Within HSE06-D3(BJ)//r²SCAN+rVV10, the reaction O-H* + Ti(NMe2)4 → O-Ti(NMe2)3* + HNMe2 (Ti(NMe2)4 = tetrakis(dimethylamido)titanium) at a full inhibitor layer of bis(dimethylamino)dimethylsilane (bound by SiMe2(NMe2)2 + H* → SiC4H12N* + C2H7N; 2.1 per nm²) on amorphous SiO2 surface with an OH density of 4.1 nm⁻² (1.45 nm² supercell) (remark: not checked against measurements; an unconfirmed saddle; one patch of a glass that a learned potential made; the slab has a lower form) is found to have an energy of the transition state with respect to the separated reactants of -0.07 eV, an activation energy E_a referenced to the adsorbed state of 0.70 eV and a change in transition-state energy on inhibition, inhibited minus uninhibited, most favourable site on each surface of 1.27 eV.

The reaction [CH3O3S]* + HfCl4 → Cl* + [CH3O3S]HfCl3* at a full inhibitor layer of methanesulfonic acid (bound by MeSO3H + OH* → CH3SO3* + H2O; 4.2 per nm²), less one molecule per cell, on amorphous HfO2 surface with an OH density of 6.7 nm⁻² (1.19 nm² supercell) was studied in optB88-vdW//r²SCAN+rVV10 (remark: not checked against measurements; one patch of a glass that a learned potential made; other bonds change too; the reference layer relaxed to a lower form), where its energy of the transition state with respect to the separated reactants equals -0.44 eV, its activation energy E_a referenced to the adsorbed state equals 0.77 eV and its ΔE, separated reactants → adsorbed products equals -0.84 eV.

Within r²SCAN+rVV10, the reaction [C2H3O2]* + HfCp(NMe2)3 → NMe2* + [C2H3O2]Hf(C5H5)(NMe2)2* (HfCp(NMe2)3 = (cyclopentadienyl)tris(dimethylamido)hafnium) at a full inhibitor layer of acetic acid (bound by AcOH → C2H3O2* + ½ H2; 7.6 per nm²), less one molecule per cell, on clean (0001) surface of ruthenium (1.57 nm² supercell) (remark: not checked against measurements; from a constrained structure, not a true saddle) is found to have an energy of the transition state with respect to the separated reactants of 3.15 eV and an activation energy E_a referenced to the adsorbed state of 3.81 eV.

The reaction SiH3(NiPr2) → SiH3* + NiPr2* (SiH3(NiPr2) = (diisopropylamino)silane) at a full inhibitor layer of butanethiol (bound by BuSH → C4H9* + S* + ½ H2; 2.7 per nm²) on bare W(110) (1.48 nm² cell) was studied in optB88-vdW//r²SCAN+rVV10 (remark: not checked against measurements; an unconfirmed saddle; the inhibitors move aside, over an unknown barrier), where its energy of the transition state with respect to the separated reactants equals 0.31 eV, its activation energy E_a referenced to the adsorbed state equals 1.75 eV and its change in transition-state energy on inhibition, inhibited minus uninhibited, most favourable site on each surface equals 2.72 eV.

Within optB88-vdW//r²SCAN+rVV10, the reaction N-H* + MoCl5 → N-MoCl4* + HCl at a full inhibitor layer of HCOOH (bound by HCOOH + NH2* → CHO2* + NH3; 4.3 per nm²) on amorphous Si3N4 film surface with NH2 and NH site densities of 4.3 and 4.3 nm⁻², respectively (1.16 nm² supercell) (remark: not checked against measurements; its edge-sharing tetrahedra may be unusually reactive; one patch of a glass that a learned potential made; the slab has a lower form) is found to have an energy of the transition state with respect to the separated reactants of 0.03 eV, an activation energy E_a referenced to the adsorbed state of 1.17 eV, a change in transition-state energy on inhibition, inhibited minus uninhibited, most favourable site on each surface of 1.05 eV, a ΔE, separated reactants → adsorbed products of -1.14 eV and a reaction energy to the fully separated products, referenced to the separated reactants of -0.76 eV.

The reaction [C5H7O2]* + Mo(C6H6)2 → [C5H7O2]Mo(C6H6)* + C6H6 at a full inhibitor layer of acetylacetone (enol) (bound by Hacac → C5H7O2* + ½ H2; 3.3 per nm²), less one molecule per cell, on clean (110) surface of molybdenum (1.54 nm² supercell) was studied in optB88-vdW//r²SCAN+rVV10 (remark: not checked against measurements; a structure isn't fully relaxed; from a constrained structure, not a true saddle; the constraint may raise the top), where its energy of the transition state with respect to the separated reactants equals 1.56 eV.

Within ωB97M-V//r²SCAN+rVV10, the reaction HfI4 → HfI3* + I* on amorphous Al2O3 surface with an OH density of 7.2 nm⁻² (1.11 nm² supercell) (remark: r2SCAN+rVV10 missed its lab check on barriers; one patch of a glass that a learned potential made; other bonds change too; the slab has a lower form) is found to have an energy of the transition state with respect to the separated reactants of -2.52 eV.